Calculated properties

According to rev-vdW-DF2, the step with initial state cyclo[C(CH2CH3)(O)CCCCH]* and final state CH3CH2C(C)(O)CHCC* on Ru (10-15) (remark: the barrier may be too low, as DFT didn't follow the whole path) has a transition-state C–C bond length for the bond being broken of 1.93 angstrom, an imaginary frequency of the transition state (magnitude, rigid slab) of 193 cm-1, a q_ads(TS), net Bader charge of -1.62 e and a zero-point energy correction to the forward activation energy of -0.05 eV. At the rev-vdW-DF2 level, the reaction CCCHCHCC* → CCHCHCC* + C* on Mo(111) shows a transition-state C–C bond length for the bond being broken of 2.24 angstrom, an imaginary frequency of the transition state (magnitude, rigid slab) of 103 cm-1, a q_ads(TS), net Bader charge of -3.24 e and a zero-point energy correction to the forward activation energy of -0.04 eV.